Calculated properties

β-Ga2O3 (space group C2/m), Va_O-mediated S_O diffusion, path: the lowest for long-range travel along one line, charge 0
functional: r²SCAN
remark: a rival form or path lies close; a doubtful electronic state; not checked against measurements
lowest principal value of the elastic dipole difference, saddle point minus orientation-averaged ground state (positive = expansive): 0.4 eV
ΔP2 (ΔP1 ≤ ΔP2 ≤ ΔP3), principal values of the saddle-point elastic dipole minus the orientation-averaged ground-state dipole, positive = expansive: 5.5 eV
ΔP_max, largest principal elastic dipole of the transition state after subtracting the orientation-averaged ground-state dipole (positive for dilatation of the crystal): 14.3 eV

RhCl(CO)2(ads) on (Al,Rh)-terminated RhAl(110) with CH3CH(CH2)CH3(ads) already present at 3.0 nm⁻², 1.01 nm² surface supercell
functional: r2SCAN+rVV10//rev-vdW-DF2
remark: the same calculation in rev-vdW-DF2 missed its lab check on clean surfaces
adsorption energy (negative values indicate binding): -3.70 eV

bare Rh(111), ordered monolayer of the phosphonic acid C8H19O3P (R-PO(OH)2 → RPO3H* + ½ H2, R = octyl)
functional: BEEF-vdW on rev-vdW-DF2 geometries
remark: this kind of calculation missed its lab check
grafting density giving the lowest per-molecule energy (of 3.22, 4.02 and 4.6): 3.22 molecules/nm²

the reaction Al(CH3)3Cl* → Al(CH3)2Cl* + CH3* on Al-terminated Ni2Al3(10-11)
functional: rev-vdW-DF2
remark: this method puts whole depositions too far uphill
ΔEr (each adsorbed species calculated separately): -0.83 eV

amorphous gallium-zinc oxide (1:1 Ga:Zn), O atom (neighbours Ga at 1.82 Å (which has 4 O), Ga at 1.86 Å (4 O), Zn at 1.93 Å (3 O); 2.8 Å from the defect) at an O vacancy holding one H (charge +1; as H on metal; the missing O was bonded to 2 Ga and 1 Zn; nearest metals Ga at 1.8 Å, Zn at 2.0 Å, Ga at 3.1 Å, Ga at 3.5 Å and Zn at 3.6 Å)
functional: HSE06 ΔSCF on r2SCAN geometries
remark: not checked against measurements; a learned potential made the glass; without the cell's charged background, about 0.2 eV higher per unit of positive charge
O 1s XPS binding energy shift vs. the mean over O atoms in the defect-free film: 0.45 eV

hexagonal Nb1 Si2 (space group P6222), vacancy-mediated molybdenum diffusion, substituting for Nb, as a complex with a vacant Nb site
functional: r²SCAN
remark: not checked against measurements
Eb(solute–vacancy), with Eb > 0 for attraction: 0.22 eV

hydroxylated (001) surface of anatase TiO2 with 4.7 terminal OH groups per nm², surface Ti atom (bonded to 5 O, and to Cl of the adsorbate; 1.6 Å below the adsorbate-free surface's top heavy atom; one of 3 alike) beside intact adsorbed HfCl4, surface coverage 0.78 nm⁻²
functional: r2SCAN on r2SCAN+rVV10 geometries
remark: the real surface's full reconstruction is left out
ground-state partial charge on Ti from Bader analysis: 2.31 e
Bader atomic charge q(Ti) in the core-hole final state, hole charge counted: 2.10 e
spread of initial-state Ti 2p3/2 binding-energy shifts over like sites (maximum minus minimum): 0.37 eV

clean Co(0001), ordered monolayer of the carboxylic acid C12H25NO2 (R-COOH → RCOO* + ½ H2, R = 11-aminoundecyl), 3.81 molecules/nm², 1 per cell
functional: r2SCAN+rVV10 on rev-vdW-DF2 geometries
remark: not checked against measurements
ΔE_rxn per molecule (vs uncoated surface + gas, negative if favourable): -2.05 eV
φ (uncoated substrate): 5.12 eV

AlAs (space group F-43m) doped with C to 1.4×10²¹ cm⁻³ (6.25% substitution of As), periodically doped with neutral impurities, r2SCAN cell parameters from before doping, excluding SOC
functional: LAK on r2SCAN geometries
remark: the same calculation in HSE06 missed its lab check
calculated doping-induced band gap change between the host-like band edges: -0.084 eV

Ta2AlC (space group P63/mmc), interstitial Rh
functional: r²SCAN
remark: not checked against measurements
Rh defect formation energy (reference: elemental bulk Rh): 0.21 eV

hexagonal N1 V1 (space group P-6m2), vacancy-mediated beryllium diffusion, V-site substitutional–vacancy pair, vacancy also on the V site
functional: r²SCAN
remark: not checked against measurements; a structure wasn't relaxed in its final electronic state; activation energies built on it missed their lab check
migration barrier within the (001) plane: 2.78 eV
upper limit on the migration energy for diffusion in all three dimensions: 3.38 eV
E_saddle,max (solute hops) − E_min (solute–vacancy pair): 2.56 eV

amorphous In-Ga-Zn oxide (In:Ga:Zn = 1:3:6), O atom (of those within 4 Å) whose 1s level changes most at an O vacancy (charge +2)
functional: r2SCAN with half a core hole
remark: such values missed their lab check; a learned potential made the glass; some sites aren't minima in HSE06; most sites include a lasting rearrangement of the glass
shift in the centre of gravity of the O K-edge absorption with respect to the same atom in the absence of the defect, mean across 37 sites: -0.11 eV
shift in the centre of gravity of the O K-edge absorption with respect to the same atom in the absence of the defect, minimum across 37 sites: -0.76 eV
shift in the centre of gravity of the O K-edge absorption with respect to the same atom in the absence of the defect, maximum across 37 sites: 0.38 eV
spread (1 s.d.) of the shift in the centre of gravity of the O K-edge absorption among 37 sites: 0.27 eV
O K-edge XAS center-of-mass shift vs. the same atom with no defect (avg. of the 4 sites with 2 O–Ga and 1 O–Zn bonds): -0.07 eV
O K-edge XAS center-of-mass shift vs. the same atom with no defect (avg. of the 3 sites with 2 O–Ga and 2 O–Zn bonds): -0.46 eV

hydroxylated monoclinic HfO2(-111), with 2.3 terminal OH and 2.3 bridging OH per nm², S atom (bonded to C, and to Hf of the surface) of intact adsorbed COS, coverage 0.76 per nm²
functional: HSE06 ΔSCF on r2SCAN+rVV10 geometries
remark: its lab check passed, but had no case like this; at best metastable, as a reacted form is lower
S 2p3/2 core-level binding energy (CLBE, from the surface's pre-adsorption vacuum level, aligned to one measured peak): 167.25 eV

amorphous indium-gallium oxide (1:1 In:Ga), O atom (bonded to 2 In and 1 Ga at 1.89 to 2.13 Å), defect-free, melt-quenched sample 8
functional: HSE06 on r2SCAN geometries
remark: such values missed their lab check; a learned potential made the glass
¹⁷O quadrupole coupling C_Q (eQV_zz/h): 3.32 MHz

wurtzite GaN (space group P63mc), Cd on Ga's site next to a vacancy of Ga, net spin 0 μB at charge 0 and 1 μB at charge -1, in a metastable form at charge -1
functional: HISS
remark: the same atoms are lower as another defect; this method missed its lab check
trap level Et − Ev (-1/0): 2.24 eV
trap depth Ec − Et (-1/0): 1.82 eV

bulk CuO (space group P21/c), etch reaction CuO(s) + 2 HCl(g) + 2 NH3(g) → CuCl2(NH3)2(g) + H2O(g)
functional: r2SCAN+rVV10
remark: r2SCAN+rVV10 distorts this crystal's cell
energy change of the overall reaction per etched atom: -1.74 eV